Computed values

Task: estimate the CHGNet 0.3.0 (machine-learned potential) result for In3AlP2As2 (space group P3m1) (-1.5% uniaxial strain along [1-100]) (remark: without LO-TO splitting).
Answer: top optical phonon 251 cm⁻¹

Task: estimate the PBEsol result for AsCuS (space group P$\bar{3}$m1, no. 164) (-1.6% biaxial strain in the (10-10) plane) (remark: without LO-TO splitting).
Answer: top optical phonon 364 cm⁻¹